DFT results

## CaHf₂Pt₂ (I4/mmm, tetragonal)
r2SCAN results
energy width ΔE of the hyperbolic window: 0.00 eV
mean ε2 over 800–2500 nm (interband only, no Drude term): 31

## TaNb₂C₂ (Immm, orthorhombic)
r2SCAN results
R(450 nm): 50 %
R(550 nm): 51 %
R(633 nm): 52 %
R(650 nm): 52 %

## CaCuAg₂Al₂ (Cmmm, orthorhombic)
r2SCAN results
ρλ along the worst axis: 21.7 ×10⁻¹⁶ Ω m²

## C₃₄H₃₈N₄O₂ (P1̄, triclinic)
r2SCAN+rVV10 results
theoretical lowest direct bandgap: 1.29 eV

## Pd₃AuBi₆Sb₂ (R3̄, rhombohedral)
r2SCAN+rVV10 results
R(450 nm): 67 %
R(550 nm): 67 %
R(633 nm): 65 %
R(650 nm): 65 %

## ScZrAu2 (Pm)
r2SCAN results
DOS at E_F with SOC: 0.62 per eV per atom

## Pt3Ga5Ge (C2/c)
r2SCAN results
DOS at E_F with SOC: 0.41 per eV per atom

## Ni₂Ir (Immm, orthorhombic)
r2SCAN results
Ni 3d electron count per atom (filled states): 8.7
Ni 3d-band center vs. E_F (occupied states): -2.28 eV
Ir 5d electron count per atom (filled states): 8.0
Ir 5d-band center vs. E_F (occupied states): -3.57 eV

## SrY₃ (P6̄m2, hexagonal)
r2SCAN results
density of states at the Fermi energy: 0.82 per eV per atom

## TiVRu₂ (P4/mmm, tetragonal)
r2SCAN results
mean ε2 over 800–2500 nm (interband only, no Drude term): 29

## Y₂MnO₂Se₂ (P4̄m2, tetragonal)
r2SCAN results
ΔH_f: -2.7 eV per atom

## Cu₃Au₃Al₂ (Immm, orthorhombic)
r2SCAN results
R(450 nm): 46 %
R(550 nm): 70 %
R(633 nm): 80 %
R(650 nm): 81 %

## B19 MoPt
r2SCAN results
R(450 nm): 61 %
R(550 nm): 57 %
R(633 nm): 57 %
R(650 nm): 58 %

## Ca₂Cu₂Ag (C2/c, monoclinic)
r2SCAN results
energy width ΔE of the hyperbolic window: 0.00 eV
mean ε2 over 800–2500 nm (interband only, no Drude term): 38

## Ga2SnCl8 (C2/m)
r2SCAN+rVV10 results
theoretical minimum vertical band gap in the presence of SOC: 3.73 eV

## Cu₂Zn₄Al (Cmmm, orthorhombic)
r2SCAN results
mass density: 7.35 g/cc